DFT results

Crystal & Space group & System & Theory & Remark & Result \\
\hline
clean Ru(0001) & - & adsorbed product of the step Co(C5H5)(CO)* → Co(C5H5)* + CO* (earlier: CoCp(CO)2 dissociates at its bond to CO), coverage 0.99 per nm² & r2SCAN on r2SCAN+rVV10 geometries & not fully relaxed in its magnetic state; may be in another magnetic state; the product may have lower forms & work function Φ of the adsorbate/substrate system 4.78 eV \\
beta-Si$_{3}$N$_{4}$ (0001) with 6.0 OH and 6.0 NH groups per nm² & - & reaction O-[C4H12NSi]* + MoCl5 → O-MoCl4* + [C4H12NSi]Cl at a full inhibitor layer of bis(dimethylamino)dimethylsilane (bound by SiMe2(NMe2)2 + H* → SiC4H12N* + C2H7N; 2.0 per nm²), 1.50 nm² cell & r2SCAN+rVV10 & an unconfirmed saddle; the slab has a lower form & q$_{B}$(reacting Cl, TS) from Bader charge analysis -0.63 e \\
the reactant complex of the gas-phase reaction MoOF4 + cyclo[OSiH2OSiH2] → MoO(OSiH2OSiH2F)F3 & - & singlet; second reactant: a molecular model of a siloxane ring of two Si; surface modeled: silica & r2SCAN-D4//ωB97X-D3(BJ) & not checked against measurements & relative enthalpy ΔH at 298 K (isolated reactants taken as zero) -73.5 kJ mol⁻¹ \\
Σ7 (111) twist grain boundary in diamond-cubic Si & - & - & r²SCAN & not checked against measurements; the cut leaves faces that lie above the crystal's plain ones; may depend on the cell's size & work of separation into two free surfaces 2.76 J/m² \\
the reaction Cu(acac)2* → Cu(acac)* + acac* on Al-terminated θ-CuAl2(001) precovered with 1.1 acac per nm² & - & 1.83 nm² cell, acac: acetylacetonate & rev-vdW-DF2 & this method missed its lab check on clean surfaces' barriers; it may split as it lands; the barrier may be far too high, as the path may not begin at the reactant's lowest pose; the surface itself rearranges & activation barrier relative to the adsorbed reactant 1.22 eV \\
the gas-phase ion-pair formation e⁻ + SiFClBr2 → SiFBr2⁺ + Cl⁻ + e⁻ & - & - & B2GP-PLYP-D3(BJ)//ωB97X-D3(BJ) & not checked against measurements & 0 K thermochemical limit for the reaction 8.98 eV \\
slab model of the antipolar orthorhombic Pbca ZrO$_{2}$ (201) surface (free-standing, 3 cation layers) & - & indexed on a 10.1 × 5.3 × 5.1 Å cell, bare & one-shot HSE06 on r2SCAN+rVV10 orbitals and geometries & not checked against measurements & energy of the uncleaved crystal above the bulk monoclinic phase (space group P21/c) 54.5 meV per cation \\
HfO$_{4}$Si & No. 141 & F atom occupying an O lattice site, charge +1, Cs symmetry, local vibrational mode: the only one, mainly a stretch of Si-F, in a phonon gap & HSE06 at r2SCAN's lattice & its lab check passed, but had no case like this; may lie within the host's longitudinal optical band & mode frequency (harmonic) 706 cm⁻¹ \\
SiHBr adsorbed on Si-terminated NbSi2(10-12) & - & - & rev-vdW-DF2 & - & nearest-neighbour distance from adsorbate Si to surface Si 2.46 Å; minimum adsorbate–surface Si–Nb distance 2.55 Å; minimum adsorbate–surface H–Nb distance 1.91 Å; Si–H bond distance in the adsorbate 1.74 Å; Si–Br bond distance in the adsorbate 2.25 Å \\
cubic O$_{3}$Y$_{2}$ & No. 206 & pair made of a Si atom occupying an Y lattice site and an Al atom occupying an Y lattice site, charge -1, C1 symmetry, local vibrational mode: the 4th highest of 5 found about its light atoms, mostly of atoms other than the defect's Si and Al & r²SCAN & the structure may be metastable in r2SCAN; may lie within the host's longitudinal optical band & fractional contribution to the kinetic energy of the mode from one oxygen atom located 1.82 Å from the defect aluminum 0.04 \\
4H-CSi & - & interstitial B, 4H polytype, charge +2, spin 1/2, about C3v symmetry, nucleus: C with 4 Si at 1.87 to 1.89 Å, 2.92 Å from the atom with the most spin, mean of 3 alike & HSE06 & - & isotropic HFCC for ¹³C 5.19 MHz; ¹³C anisotropic hyperfine parameter b (A∥ = a + 2b) 1.43 MHz; spin-up minus spin-down electron count in the atom's Voronoi cell 0.013 electrons; atomic s spin population ρ$_{s}$ (PAW sphere) 0.001 electrons; integrated p spin density inside the atomic PAW sphere 0.004 electrons \\
zinc-blende AlP & F-43m & F on P's site, neutral, F relaxed off the site, like an interstitial beside a vacancy, 1e20 defects/cm³ & r2SCAN + T-matrix and Boltzmann transport & this method missed its lab check & lattice thermal conductivity κ$_{L}$ at 300 K in the mass-only approximation for defect scattering 97.8 W/m·K; κ$_{lat}$ at 300 K with the defect modeled as a pure force-constant perturbation 41.5 W/m·K \\
hydrogenated amorphous silicon carbide (SiC:H) with 42% H (modelled as Si40C44H60) & - & reaction Si-C + H2 → Si-H + H-C of one molecule with one Si-C bond, at one 1.97 Å bond picked for a low transition state, with the attacked Si bonded to 3 C and 1 Si, and the leaving C to 2 H and 2 Si at angles of 103°, 110° and 130° to the bond & r2SCAN+rVV10 & barely checked against measurements; the glass is a bond-switching model; other bonds change too; probably about 0.2 eV too low, to judge by coupled cluster on molecules & TS energy (relative to the isolated molecule and bare glass) 1.90 eV; activation energy relative to the molecule's lowest-energy state next to the bond 1.16 eV \\
gas-phase ion-pair formation e⁻ + ZnMeI → ZnMe⁺ + I⁻ + e⁻ & - & - & CCSD(T)//ωB97X-D3(BJ) & not checked against measurements & 0 K thermochemical limit for the reaction 7.80 eV \\
isolated Co adatom on Co(0001) with 0.25 ML of Si substituted into the surface layer & - & - & RPBE & the same calculation in r2SCAN+rVV10 missed its lab check on metal adatoms; the added element's arrangement is assumed & adsorption energy referenced to the isolated gas-phase atom (negative if bound) -3.131 eV \\
the reaction Al(CH3CH(CH2)CH3)3I* → Al(CH3CH(CH2)CH3)3* + I* on Al-terminated Al3Ti(110) & - & - & harmonic transition-state theory on r2SCAN+rVV10//rev-vdW-DF2 & the same calculation in rev-vdW-DF2 missed its lab check on barriers; no saddle was found on the path & log10 of the forward rate coefficient in s⁻¹ at 200 °C 11.1; log10 of the forward rate coefficient in s⁻¹ at 300 °C 11.7; log10 of the forward rate coefficient in s⁻¹ at 400 °C 12.1; 300 °C reverse rate constant per site at unit coverages, log10(k/s⁻¹) 10.7 \\
heavily doped InGaZnO$_{4}$ (R3m) in which 1.4×10²¹ zirconium atoms per cm³ replace 11.1% of the gallium atoms & - & crystal with Ga and Zn in separate layers, periodic array of neutral dopants, at the undoped r2SCAN lattice, no spin-orbit coupling & HSE06 on r2SCAN geometries & not checked against measurements & E$_{F}$ − E$_{C}$ 1.321 eV \\
ZnInGaO4 & R3m & interstitial N & r²SCAN & - & QTAIM charge of the N atom with the defect in the +3 charge state 0.48 e; QTAIM charge of the N atom with the defect in the +2 charge state 0.16 e; QTAIM charge of the N atom with the defect in the +1 charge state -0.15 e; QTAIM charge of the N atom with the defect in the 0 charge state -0.51 e \\
gas-phase EI fragmentation pathway BH$_{2}$I + e⁻ → BHI + H⁺ + 2e⁻ & - & - & B2GP-PLYP-D3(BJ)//ωB97X-D3(BJ) & not checked against measurements & 0 K thermochemical limit for the reaction 17.91 eV \\
c-AsB & - & Zn atom occupying a B lattice site, charge -1, no free-carrier scattering, 1e20 defects/cm³ & r2SCAN + T-matrix and Boltzmann transport & this method missed its lab check on dopants that give free carriers & relative decrease in lattice thermal conductivity κ$_{L}$ at 300 K 89 %; excess thermal resistivity at 300 K 5.6 m K/kW \\
α-quartz O$_{2}$Si & No. 154 & pair made of interstitial Cu and a N atom occupying an O lattice site, charge +1, spin 1/2, about C1 symmetry, nucleus: Cu with 1 N at 1.82 Å and 3 O at 1.93 to 2.31 Å, part of the defect and with the most spin & PBEsol on HSE06 geometries & - & spin-up minus spin-down electron count in the atom's Voronoi cell 0.488 electrons \\
monoclinic HfO$_{2}$ & No. 14 & vacancy-mediated Zr diffusion on the Hf sublattice, path: the lowest for long-range travel along one line, charge -4 & r²SCAN & not checked against measurements & migration barrier 3.17 eV \\
AsGa & - & Mg atom occupying a Ga lattice site, charge -1, no free-carrier scattering, 1e20 defects/cm³ & HSE06 (partly with r2SCAN force constants) + T-matrix and Boltzmann transport & the same calculation in r2SCAN missed its lab check on dopants that give free carriers; the defect's scattering is probably a little low & mean phonon-defect scattering rate at 0.5 THz (force-constant perturbation only) 0.020 ns⁻¹; mean phonon-defect scattering rate at 1 THz (force-constant perturbation only) 0.40 ns⁻¹; mean phonon-defect scattering rate at 1.5 THz (force-constant perturbation only) 4.5 ns⁻¹; mean phonon-defect scattering rate at 2 THz (force-constant perturbation only) 56 ns⁻¹; mean phonon-defect scattering rate at 3 THz (force-constant perturbation only) 29 ns⁻¹; mean phonon-defect scattering rate at 4 THz (force-constant perturbation only) 2.0 ns⁻¹ \\
otherwise Cl-covered Si(001)-2×1 with rebonded SB steps & - & reaction Cl* + H* → HCl(g) (recombinative desorption) at two neighbouring rebonded atoms at a step's foot (Si-Cl and Ge-H), 4.73 nm² cell & r2SCAN+rVV10 & this method missed its lab check on barriers; the saddle may be that of another motion & forward reaction barrier, E$_{a}$,fwd 2.41 eV; backward barrier from the adsorbed products 0.06 eV; energetic span δE, max(E$_{j}$ − E$_{i}$) with state j after state i, desorption included 2.82 eV \\
tetragonal (P42/nmc) ZrO2 with Ga on 6.25% of the cation sites and compensating vacancies on 1.56% of the O sites & - & clamped to the polar phase's (111) plane at -2% biaxial strain, in its own lowest orientation, one quasi-random Zr30Ga2O63 cell & PBEsol & the same calculation in r2SCAN+rVV10 missed its lab check & one third of the trace of the static dielectric tensor at fixed strain 48.2; static κ normal to the film at fixed strain, fourfold axis about 55° off the film normal 66.1; ε$_{min}$^S (static, smallest principal value) 20.2; intermediate principal static κ at fixed strain 38.8; largest principal static relative permittivity ε^S 85.6 \\
In-Ga-O in the amorphous phase (In:Ga at. ratio 3:1) & - & In atom (bonded to 6 O; 3.50 Å from the defect) (the lower in coupling of 2 such) at an O vacancy holding two H (charge +2; as one H on metal and a hydroxyl; the missing O was bonded to 1 In and 2 Ga; nearest metals Ga at 1.7 Å, Ga at 2.2 Å, In at 2.4 Å, In at 3.2 Å and Ga at 3.4 Å) & LAK on r2SCAN geometries & such values missed their lab check, which had only other elements; a learned potential made the glass; includes a lasting rearrangement of the glass & quadrupole coupling constant C_Q of ¹¹⁵In 240 MHz \\
EtCOOH adsorbed on TiN(111), with a full layer of O in the places of the next N & - & coverage 1.08 per nm², intact & vdW-DF2 & an idealized termination; at best metastable, as a reacted form is lower in r2SCAN+rVV10; a bond of the surface opens & shortest O-Ti bond length between adsorbate and surface 2.05 Å \\
regular silicon-silicon bond near the interface of Si$_{4}$O$_{5}$N$_{2}$ on Si(001) & - & 1.0 Å into the Si from interface 1, total charge 0, reaction: Si-Si + H2O → Si-OH + H-Si & HSE06 & one path at one site in one model; not checked against measurements & energy of the reaction-path starting point relative to the neutral site and H$_{2}$O at infinite separation -0.19 eV; transition-state energy relative to the isolated neutral site and gas-phase H$_{2}$O 1.97 eV; E$_{FS}$ relative to neutral site + H$_{2}$O(g) 0.12 eV \\
*SiH$_{3}$Cl → *SiH$_{3}$ + *Cl on NiSi$_{2}$(111) (Si-terminated) & - & - & rev-vdW-DF2 & not checked against measurements & reaction energy with each species adsorbed separately -0.89 eV \\
Si2ON2 & Cmc21 & Ag on Si's site & r2SCAN with HSE06 band edges & such peaks were too low in GaN & PL band maximum ħω_max for radiative capture of a CBM electron in charge state -1 2.97 eV \\
monoclinic (P21/c) ZrO2 with Y on 6.25% of the cation sites and compensating vacancies on 1.56% of the O sites & - & clamped to the polar phase's (001) plane at -1% biaxial strain, in its own lowest orientation, one quasi-random Zr30Y2O63 cell & r2SCAN+rVV10 & - & average Born effective charge of Y 3.94 e; average Born effective charge of Zr 5.27 e; average Born effective charge of O -2.63 e \\
amorphous In-Ga-Zn oxide (In:Ga:Zn = 1:3:2) & - & - & TASK & a learned potential made the glass; not checked against measurements & mean m*$_{e}$ (electron effective mass) 0.315 m0 \\